1. InGa$_{2}$Al$_{3}$P$_{6}$ [Cm]: DFT (PBEsol) (remark: doubtful: it includes the strain energy of another functional's geometry) energy of mixing from GaAlP2 and InAlP2 in the R3m structure -1.963 meV/atom
2. In2GaAl3P6 [Cm]: hybrid DFT (HSE06) (remark: doubtful: it includes the strain energy of another functional's geometry) energy of mixing from GaAlP2 and InAlP2 in the R3m structure -1.446 meV/atom